Simulation summary

Compound	Symmetry	Case	Theory	Volume [Å³/atom]
Si3GeC4	Amm2	at 12 GPa	DFT-PBEsol	10.6